| compound | space group | case | functional | remark | isotope shift of the harmonic wavenumber (¹⁵N in place of ¹⁴N at the defect's N) [cm-1] |
|---|---|---|---|---|---|
| bixbyite In2O3 | - | N–Al complex (N_O–Al_In), charge 0, C1 symmetry, local vibrational mode: the 2nd highest of 3, in a phonon gap | DFT-r2SCAN | its lab check passed, but had no case like this | -1.0 |
| wurtzite GaN | P63mc | Al on Ga's site next to interstitial N, charge +3, C3v symmetry, local vibrational mode: the 4th highest of 6, shared by the defect's Al and N, in a phonon gap | DFT-r2SCAN | its lab check passed, but had no case like this | -1.6 |